DFT results

Within PBEsol+SOC, the Vac_Ca^{0} defect (site 2 of 2) in Ca3InN3 (space group Cmcm, #63) (cell size N_atoms = 28) (remark: doubtful: the moment doesn't fit the electron count, so bands are partly filled on this k-mesh) is found to have a net spin moment of the cell of 1.671 μB, a largest spin moment on one atom of 0.224 μB and a largest orbital moment on one atom, in size of 0.001 μB.